Simulation summary

K2H4PN (Pm) was studied in MACE-MPA-0+D3(BJ) (machine-learned potential) (remark: doubtful: the cell and its end members may not have kept one structure), where its energy relative to the composition-weighted average of KH2N and KH2P in their P21/m forms equals 24.02 meV atom⁻¹.